| Formula | Space group | System | Theory | Remark | Result | measured |
|---|---|---|---|---|---|---|
| Ba2CaCr2O6 | I4/mmm, no. 139 | T = 600 K | r2SCAN+U | - | median v_g of heat-carrying phonons along the κ_max direction 2.1 km/s; median τ of heat-carrying phonons along the κ_max direction 3.7 ps | - |
| ZnTe (zinc telluride) | P6422, no. 181 | free holes | HSE06 + SOC | - | highest power factor normalised by the relaxation time at 300 K 6.0 ×10¹⁰ W/(m K² s); highest power factor normalised by the relaxation time at 600 K 15 ×10¹⁰ W/(m K² s); highest power factor normalised by the relaxation time at 900 K 25 ×10¹⁰ W/(m K² s) | - |
| Ag3CsSm2Te5 | Cmcm, no. 63 | T = 300 K | r2SCAN+rVV10 | - | κ_L along a in a single 100 nm grain 0.77 W/(m K); single-grain lattice thermal conductivity κ_l (b axis, 100 nm grain) 0.43 W/(m K); intragrain lattice thermal conductivity along c for a grain size of 100 nm 0.57 W/(m K) | - |
| As4Ba3P2Sr3 | P-62m, no. 189 | - | r2SCAN+rVV10 and r2SCAN | signs depend on the cell's orientation | piezoelectric strain coefficient d11 -1.4 pC/N | - |
| LaS3Yb | Pnma, no. 62 | T = 300 K | DFT-r2SCAN | - | median phonon MFP for thermal transport 14 nm; median speed of heat-carrying phonons 1.7 km/s; κ-weighted median phonon relaxation time 7.1 ps | - |
| RhP3 | Im-3 | - | DFT-r2SCAN | - | single-axis rms displacement u_rms (Rh, 0 K) 0.029 Å; single-axis rms displacement u_rms (P, 0 K) 0.042 Å | - |
| InSbSe | Cm, no. 8 | T = 600 K | r2SCAN+rVV10 | - | lattice contribution to the thermal conductivity 1.4 W/(m K); κ_lat without phonon-isotope scattering 1.4 W/(m K); phonon thermal conductivity for a grain size of 100 nm 1.0 W/(m K); phononic thermal diffusivity 1.2 mm²/s; constant-volume volumetric heat capacity ρc_v 1.22 MJ/(m³ K); anharmonic linewidth/frequency (heat-capacity-weighted, %) 2.5 | - |
| Sb2SiTe4 | R-3m, no. 166 | - | r2SCAN+rVV10 | has imaginary modes | most imaginary phonon frequency -23 cm-1 | - |
| Br12Ca5Ge | C2/m, no. 12 | T = 300 K | r2SCAN+rVV10 | - | κ_L along a 2.3 W/(m K); κ_L along b 2.2 W/(m K); κ_lat (c axis) 0.54 W/(m K) | - |
| CaGaSn | P63/mmc, no. 194 | - | PBEsol + SOC | - | plasma frequency 2.0 eV; RMS Fermi speed 0.51 ×10⁶ m/s; spin-summed Fermi-level DOS 0.15 per eV per atom; electron-phonon coupling parameter λ_ep 0.14; transport EPC parameter 0.14; energy below which phonons contribute 50% of the transport coupling constant λ_tr 15 meV | - |
| AsSb2Se2 | C2/m, no. 12 | - | r2SCAN+rVV10 | - | average second-order on-site IFC of Sb atoms 104 N/m; average second-order on-site IFC of As atoms 128 N/m; average second-order on-site IFC of Se atoms 90 N/m | - |
| LiTaO3 (lithium tantalate) | P213, no. 198 | conduction-band electrons | r2SCAN + SOC | - | Seebeck coefficient α for a doping density of 1e+18/cm³ at 300 K -708 μV/K; Seebeck coefficient α for a doping density of 1e+19/cm³ at 300 K -510 μV/K; Seebeck coefficient α for a doping density of 1e+20/cm³ at 300 K -313 μV/K; Seebeck coefficient α for a doping density of 1e+21/cm³ at 300 K -133 μV/K | - |
| Gd5As2O10I | C2/m | - | DFT-r2SCAN | - | specific heat at constant volume at 298 K 0.303 J/g·K | - |
| C4H4CdN10 | Pbcn, no. 60 | - | r2SCAN+rVV10 | - | rms displacement of N along the a axis at 298 K 0.129 Å; root mean square displacement (RMSD) of N along the crystallographic b axis at 298 K 0.107 Å; root mean square atomic displacement (N, ∥ c, 298 K) 0.114 Å; rms displacement of H along the a axis at 298 K 0.207 Å; root mean square displacement (RMSD) of H along the crystallographic b axis at 298 K 0.171 Å; root mean square atomic displacement (H, ∥ c, 298 K) 0.167 Å | - |
| GeO6Ti2 | P42/mnm, no. 136 | free holes | HSE06 + SOC | - | Seebeck coefficient α for a doping density of 1e+18/cm³ at 600 K 654 μV/K; Seebeck coefficient α for a doping density of 1e+19/cm³ at 600 K 456 μV/K; Seebeck coefficient α for a doping density of 1e+20/cm³ at 600 K 262 μV/K; Seebeck coefficient α for a doping density of 1e+21/cm³ at 600 K 95 μV/K | - |
| Ba4P2O | Cmce | - | r2SCAN+rVV10 | - | E_above_hull 0.0 meV atom⁻¹; cohesive energy E_c 4.41 eV per atom; ρ_calc 4.74 g cm⁻³ | - |
| MoZn7 | Fm-3m, no. 225 | - | DFT-r2SCAN | without LO-TO splitting | highest-frequency Γ mode without LO–TO splitting 244 cm-1 | - |
| Ba4Mn3O10 | Cmce, no. 64 | - | r2SCAN+U | - | rms displacement of Ba along the a axis at 298 K 0.077 Å; root mean square displacement (RMSD) of Ba along the crystallographic b axis at 298 K 0.075 Å; root mean square atomic displacement (Ba, ∥ c, 298 K) 0.094 Å; rms displacement of Mn along the a axis at 298 K 0.060 Å; root mean square displacement (RMSD) of Mn along the crystallographic b axis at 298 K 0.064 Å; root mean square atomic displacement (Mn, ∥ c, 298 K) 0.061 Å | - |
| PbAl2O4 (lead aluminate) | Ama2, no. 40 | - | DFT-r2SCAN | - | high-frequency relative permittivity 3.46; vibrational part of the static dielectric constant 12.2; optical refractive index 1.86; Δn 0.035; R (below E_g) 0.090; electronic dipole polarizability 10.7 Å³ per formula unit | PbAl2O4 (phase not stated): refractive index = 1.85 (at 589 nm, least principal value) |
| defect chalcopyrite mercury gallium telluride | - | free holes | HSE06 + SOC | - | Seebeck coefficient α for a doping density of 1e+18/cm³ at 900 K 602 μV/K; Seebeck coefficient α for a doping density of 1e+19/cm³ at 900 K 408 μV/K; Seebeck coefficient α for a doping density of 1e+20/cm³ at 900 K 234 μV/K; Seebeck coefficient α for a doping density of 1e+21/cm³ at 900 K 98 μV/K | - |
| CuSb2Y | P4/nmm, no. 129 | - | DFT-r2SCAN | - | vibrational Helmholtz energy A_vib at 50 K 21 meV atom⁻¹; vibrational Helmholtz energy A_vib at 100 K 14 meV atom⁻¹; vibrational Helmholtz energy A_vib at 200 K -12 meV atom⁻¹; vibrational Helmholtz energy A_vib at 298 K -50 meV atom⁻¹; vibrational Helmholtz energy A_vib at 600 K -210 meV atom⁻¹; vibrational Helmholtz energy A_vib at 1000 K -483 meV atom⁻¹ | - |
| CuS3ScSr | Cmcm, no. 63 | - | r2SCAN + SOC | The undoped crystal's own electrons and holes change the coefficient by 10 μV/K or more up to 10¹⁸ per cm³ at 900 K, and the second set's often at heavier doping and lower temperature too. Those values hang on the gap, and on giving electrons and holes the same relaxation time. r2SCAN usually makes a gap too narrow. HSE06 gives these bands a gap of 1.88 eV | intrinsic charge-carrier density (n_i, 600 K) 1.1e+15 cm^-3; intrinsic charge-carrier density (n_i, 900 K) 9.9e+16 cm^-3 | - |
| CdIn4P4S | R3m, no. 160 | - | HSE06 + SOC | - | intrinsic σ/τ along the a axis at 900 K 0.0016 ×10¹⁸ per Ω m s; intrinsic σ/τ along c at 900 K 0.0013 ×10¹⁸ per Ω m s | - |
| LiN3·H2O | P63/mcm | - | DFT-r2SCAN | - | calculated E_g^dir 4.14 eV | - |